the reaction CHC* → CH* + C* on W(110) | r2SCAN+rVV10//rev-vdW-DF2 (remark: not checked against measurements) | ΔE_r (each adsorbed species calculated separately): -0.22 eV
CHCHCHCH(CH)O + O → CHCHCHCH(C)O + OH reaction with all species adsorbed on Mo(111) | RPBE//rev-vdW-DF2 (remark: not checked against measurements) | ΔE_r (each adsorbed species calculated separately): -0.29 eV
IrHF5* dissociation to IrF5* + H* at the (111) surface of iridium | optB88-vdW//rev-vdW-DF2 (remark: this method puts whole depositions too far uphill) | ΔE_r (each adsorbed species calculated separately): -0.59 eV
reaction Ni(dmap)* → Ni(CH3N(CH3)CH2C(CH3)O)* + H* on Ni(111), dmap: 1-dimethylamino-2-propoxide | RPBE//rev-vdW-DF2 (remark: this method puts whole depositions too far uphill) | ΔE_r (each adsorbed species calculated separately): 0.05 eV
reaction Ni(dmap)2* → Ni(CH3N(CH3)CH2C(CH3)O)(dmap)* + H* on Si-terminated NiSi2(111), dmap: 1-dimethylamino-2-propoxide | rev-vdW-DF2 (remark: this method puts whole depositions too far uphill) | ΔE_r (each adsorbed species calculated separately): -1.56 eV
β-Si3N4(0001) with 6.0 NH2 and 6.0 NH per nm², etch step (*N)2(*NH)Si(NH2) + HF(g) + HF(g) → (*N)2(*NH)SiF + HF(g) + NH3(g) (HF replacing NH2, with a second HF as the proton's relay), 1.50 nm² cell | HSE06-D3(BJ)//r2SCAN+rVV10 (remark: not checked against measurements) | reaction energy from the separated reactants to the separated products: -0.89 eV | energy of the adsorbed product state with respect to the separated reactants: -1.63 eV | energy to desorb both gaseous products: 0.74 eV
amorphous SiOCN (hydrogen content 11 at.%, cell composition Si40O40N18C10H14), reaction Si-N + H2O → Si-OH + H-N of one molecule with one Si-N bond, at an individual 1.73 Å Si–N linkage chosen for a low-lying transition state, target Si bearing 2 O, 1 N and 1 C, departing N shared by 3 Si at 107° and 135° to that linkage | r2SCAN+rVV10 (remark: this method missed its lab check on reaction energies; the glass is a bond-switching model; the attacked bond doesn't fully break) | Δ_rE relative to the infinitely separated molecule and glass, negative if exoergic: 0.21 eV
elementary step CH3CH(CH3)NC(CH2)NC(CH3)CH3* → CH3CH(CH2)NC(CH2)NC(CH3)CH3* + H* at the Ni/Si-terminated (111) surface of NiSi | r2SCAN+rVV10//rev-vdW-DF2 (remark: not checked against measurements; the surface itself rearranges) | ΔE_r (each adsorbed species calculated separately): -1.00 eV
reaction Rh(C2H4)2(acac)* + H* → Rh(C2H4)2* + Hacac* on Rh(211), Hacac: acetylacetone (enol), acac: acetylacetonate | optB88-vdW//rev-vdW-DF2 (remark: this method puts whole depositions too far uphill; a pose with a barely broken bond is lower) | ΔE_r (each adsorbed species calculated separately): -1.06 eV
p-OSG (SiCOH) with 2 CH3 per 3 Si (cell composition Si27C18O45H54), reaction Si-O + HBr → Si-Br + H-O of one molecule with one Si-O bond, local geometry of one 1.63 Å bond selected for low product-state energy: target Si linked to 3 O and 1 C, outgoing O to 2 Si with a bridging angle of 151° | PBE0-D3(BJ) on r2SCAN+rVV10 geometries (remark: the same calculation in r2SCAN+rVV10 missed its lab check on reaction energies; the glass is a bond-switching model) | Δ_rE relative to the infinitely separated molecule and glass, negative if exoergic: -0.26 eV
a-SiO2 (4.1 OH/nm²), reaction O-[C2H6ClSi]* + MoO2Cl2 → O-MoOCl2(O[C2H6ClSi])* at a full inhibitor layer of dichlorodimethylsilane (bound by SiMe2Cl2 + H* → SiC2H6Cl* + HCl; 2.8 per nm²), less one molecule per cell,, in-plane cell area 1.45 nm² | HSE06-D3(BJ)//r2SCAN+rVV10 (remark: not checked against measurements; one patch of a glass that a learned potential made; the slab has a lower form) | ΔE_rxn (separated reactants → adsorbed products): -0.51 eV
a-HfO2 (6.7 OH/nm²), reaction O-H* + HfCl4 → O-HfCl3* + HCl at a full inhibitor layer of butanethiol (bound by BuSH + OH* → C4H9S* + H2O; 3.3 per nm²), in-plane cell area 1.19 nm² | optB88-vdW//r2SCAN+rVV10 (remark: not checked against measurements; one patch of a glass that a learned potential made) | reaction energy from the separated reactants to the separated products: -0.69 eV
CNH2* → NH2* + C* on Al/Co-terminated CoAl(110) | rev-vdW-DF2 (remark: not checked against measurements) | ΔE_r (each adsorbed species calculated separately): 0.42 eV
Al(CH3CH(CH2)CH3)2(acac)* → Al(CH3CH(CH2)CH3)(acac)* + CH3CH(CH2)CH3* on the Al/Ir-terminated IrAl(110) surface, acac: acetylacetonate | rev-vdW-DF2 (remark: this method puts whole depositions too far uphill) | ΔE_r (each adsorbed species calculated separately): -1.04 eV
formation of cyclo[C(CH2CH3)CH2CH2CH2CHCH]* and H* from cyclo[C(CH2CH3)CH2CH2CH2CH2CH]* on the Ru(0001) facet | rev-vdW-DF2 (remark: not checked against measurements) | ΔE_r (each adsorbed species calculated separately): -0.64 eV
reaction of adsorbed TiHBr3 with adsorbed H to give adsorbed TiBr3 and adsorbed H2 on Al-terminated γ-TiAl(110) | optB88-vdW//rev-vdW-DF2 (remark: this method puts whole depositions too far uphill) | ΔE_r (each adsorbed species calculated separately): 1.03 eV